We ran DFT (LDA) on hafnium tantalum silicide (HfTa$_3$Si$_4$) (#6) and found that its mean distance from the Ta site to its 7 nearest neighbours is 2.630 Å.
We ran DFT-PBEsol on TaHfSi2 (P21/m) and found that its mean distance from the Ta site to its 7 nearest neighbours is 2.666 Å.